C18H16Cl2N4Pd [P-1] was studied in r²SCAN+rVV10, where its Bader volume averaged over N sites equals 11.4 Å³, its Bader volume averaged over H sites equals 6.1 Å³, its Bader volume averaged over Pd sites equals 18.8 Å³, its Bader volume averaged over C sites equals 10.7 Å³ and its Bader volume averaged over Cl sites equals 30.9 Å³. Rh2O3(II)-type indium oxide was studied in r²SCAN shifted to the HSE06 gap, where its calculated absorption onset relative to the band gap equals 0.50 eV, its direct absorption onset at α = 10 μm⁻¹ equals 3.65 eV, its direct absorption coefficient at 589 nm equals 0.00 per μm and its ideal solar cell efficiency for a 0.5 μm thick absorber with direct absorption only equals 5.2 %. Rb2ZnSnSe4 [I-42m, #121] was studied in r²SCAN+rVV10 shifted to the HSE06 gap, where its direct absorption onset at α = 1 μm⁻¹ equals 2.83 eV, its calculated absorption onset relative to the band gap equals 0.07 eV, its direct absorption onset at α = 10 μm⁻¹ equals 3.20 eV, its direct absorption coefficient at 589 nm equals 0.00 per μm and its ideal solar cell efficiency for a 0.5 μm thick absorber with direct absorption only equals 6.4 %. Within HSE06, Mg3Si4O10(O2) [Cc, #9] is found to have a calculated lowest direct bandgap of 5.52 eV and a calculated fundamental gap including spin–orbit effects of 5.52 eV. Within HSE06, CsN3O4 [Pca21] is found to have a calculated band gap of 4.60 eV. Within r²SCAN+rVV10, Rb3Ge2Br7 [P21/c, #14] is found to have an electron mass 8° off the [101] direction of 0.35 m0, an electron effective mass m_e* at 22° from a of 1.8 m0 and an electron effective mass along b of 7.9 m0. Within r²SCAN+U, Sr3FeSb2O9 [C2/m, #12] is found to have a mass density of 6.01 g/cm3. Ca3Pd4Si2 [C2/m, #12] was studied in r²SCAN, where its electronic DOS at the Fermi energy equals 0.38 per eV per atom. Within r²SCAN, Ca2FeGe2 [C2/m, #12] is found to have a principal EFG component V_zz at the Fe site of 1.73 ×10²¹ V/m² and an EFG asymmetry (Fe) of 0.84. LiAg2AsO4 [I-4, #82] was studied in r²SCAN, where its volume equals 13.2 Å³ per atom. Fe(OH)Br [C2/m, #12] was studied in r²SCAN+U+rVV10, where its principal EFG component V_zz at the H site equals 4.15 ×10²¹ V/m², its EFG asymmetry (H) equals 0.02, its abs(C_Q) for H equals 0.287 MHz, its max. NQR freq. (H) equals 0.216 MHz, its principal EFG component V_zz at the Br site equals -3.54 ×10²¹ V/m² and its EFG asymmetry (Br) equals 0.48. C19H15BrO3 [P-1, #2] was studied in r²SCAN+rVV10, where its conduction-band effective mass equals 5.00 m0. Ti4GaAlC2 [P-6m2, #187] was studied in r²SCAN, where its electronic DOS at the Fermi energy equals 0.31 per eV per atom. Within r²SCAN+rVV10, SrLa2Bi9 [P4/mmm, #123] is found to have a reflectance (λ = 450 nm) of 64 %, a reflectance (λ = 550 nm) of 68 %, a reflectance (λ = 633 nm) of 73 % and a reflectance (λ = 650 nm) of 73 %. Within r²SCAN, Ge5SeS4 [C2/m, #12] is found to have a reflectance (λ = 450 nm) of 73 %, a reflectance (λ = 550 nm) of 63 %, a reflectance (λ = 633 nm) of 61 % and a reflectance (λ = 650 nm) of 61 %. La3PtSi2 [Pnma, #62] was studied in r²SCAN, where its magnetic moment per atom equals 0.14 μ_B/atom.